Compound  Symmetry  Case  Method  Remark  Result
cubic double perovskite CrMoO₆Sr₂  -  -  DFT (PBEsol)  -  density of states within about 0.2 eV of the Fermi level 0.177 states/eV per atom; spin polarisation near the Fermi level -94.92 %
CHfMoN  I4̄m2  -  DFT-LDA  -  density of states within about 0.2 eV of the Fermi level 0.499 states/eV per atom
Al₂BaO₆Sn  P4/mmm  -  DFT-LDA  -  density of states within about 0.2 eV of the Fermi level 0.313 states/eV per atom
R8 germanium  -  (0001) in-plane biaxial strain of +2%  DFT (PBEsol)  doubtful  density of states within about 0.2 eV of the Fermi level 0.158 states/eV per atom
vanadium diphosphide  P6/mmm  -  r2SCAN meta-GGA  -  density of states within about 0.2 eV of the Fermi level 0.823 states/eV per atom
Au₃CuSn₄  P3̄m1  -  DFT (PBEsol)  -  density of states within about 0.2 eV of the Fermi level 0.334 states/eV per atom
S₄TaW  P6̄m2  -  LAK  -  density of states within about 0.2 eV of the Fermi level 0.368 states/eV per atom
AsBr₂Cr₂I  Pmm2  -  r2SCAN+rVV10  -  density of states within about 0.2 eV of the Fermi level 0.266 states/eV per atom; spin polarisation near the Fermi level 94.20 %; largest spin moment on one atom 3.402 μB
AlBi₂O₆Ti  Amm2  -  DFT (PBEsol)  -  density of states within about 0.2 eV of the Fermi level 0.365 states/eV per atom; spin polarisation near the Fermi level 41.04 %; largest spin moment on one atom 0.375 μB
NdRbTe₂  R3̄m  -  DFT (PBEsol)  -  density of states within about 0.2 eV of the Fermi level 1.678 states/eV per atom; mean Fermi velocity 0.532 10⁵ m/s; spin polarisation near the Fermi level 99.74 %; largest spin moment on one atom 2.987 μB
AlCu  R3̄m  (0001) in-plane biaxial strain of -3%  r2SCAN meta-GGA  -  density of states within about 0.2 eV of the Fermi level 0.302 states/eV per atom; mean Fermi velocity 8.618 10⁵ m/s
NbTaTe₄  -  nanosheet  BLYP  -  density of states within about 0.2 eV of the Fermi level 0.930 states/eV per atom
zirconium ditelluride  -  nanosheet, biaxial strain ε∥ = +1.5%  rSCAN  -  density of states within about 0.2 eV of the Fermi level 0.246 states/eV per atom
EuNPSn  P3m1  -  r2SCAN meta-GGA  -  density of states within about 0.2 eV of the Fermi level 0.799 states/eV per atom; mean Fermi velocity 1.731 10⁵ m/s; largest spin moment on one atom 6.320 μB
PtCuNi  F-43m  -  DFT (PBE)  -  density of states within about 0.2 eV of the Fermi level 1.488 states/eV per atom; mean Fermi velocity 1.763 10⁵ m/s; spin polarisation near the Fermi level -75.09 %; largest spin moment on one atom 0.684 μB
C₃TiZr₂  I4/mmm  -  WC  -  density of states within about 0.2 eV of the Fermi level 0.143 states/eV per atom
Fe₂SbTe  P6̄m2  uniaxially strained by -0.8% along [0001]  r2SCAN meta-GGA  -  density of states within about 0.2 eV of the Fermi level 0.862 states/eV per atom; mean Fermi velocity 2.850 10⁵ m/s; spin polarisation near the Fermi level -34.80 %; largest spin moment on one atom 1.900 μB
BaSi2  P6/mmm  at 2 GPa  DFT (PBE)  -  density of states within about 0.2 eV of the Fermi level 0.581 states/eV per atom
hcp gold  P6₃/mmc  (112̄0) in-plane biaxial strain of -0.8%  DFT-LDA  -  density of states within about 0.2 eV of the Fermi level 0.321 states/eV per atom; mean Fermi velocity 12.06 10⁵ m/s
GeNi₂Si  Pmn2₁  -  DFT-LDA  -  density of states within about 0.2 eV of the Fermi level 0.287 states/eV per atom
Co₄Fe₃  R3̄m  uniaxially strained by +2.4% along [112̄0]  revPBE  -  density of states within about 0.2 eV of the Fermi level 1.651 states/eV per atom
CuHf₂Ni  Amm2  (010) in-plane biaxial strain of +0.8%  DFT (PBEsol)  doubtful: the average over energy may be far from the value at the Fermi level itself, and can even change the other way  density of states within about 0.2 eV of the Fermi level 0.974 states/eV per atom
TiRuAl2  Fm-3m  at 4.5 GPa  DFT (PBE)  -  density of states within about 0.2 eV of the Fermi level 0.957 states/eV per atom; mean Fermi velocity 2.516 10⁵ m/s; spin polarisation near the Fermi level 59.99 %
A15 Mo3Al  Pm-3n  -  DFT-LDA  -  density of states within about 0.2 eV of the Fermi level 0.422 states/eV per atom